## YLuNBi (P4/nmm)
MACE-MPA-0 (machine-learned potential) results
V/N: 22.8 Å³ per atom